Calculated properties

At the r2SCAN+rVV10 level, Rb3U2ZrSe6 in C2/m shows an average Bader charge of Rb of 0.78 e, an average Bader charge of U of 1.81 e, an average Bader charge of Zr of 1.81 e and an average Bader charge of Se of -1.29 e.

At the r2SCAN level, Sr3Ca intermetallic in Pmmm shows an average Bader charge of Sr of 0.37 e and an average Bader charge of Ca of -1.12 e.

According to r2SCAN+rVV10, CaPtBi2 intermetallic in P4/nmm has an average Bader charge of Ca of 1.39 e, an average Bader charge of Pt of -1.00 e and an average Bader charge of Bi of -0.19 e.

At the r2SCAN level, Ni6RhZn2 intermetallic in C2/m shows an average Bader charge of Ni of -0.04 e, an average Bader charge of Rh of -0.43 e and an average Bader charge of Zn of 0.33 e.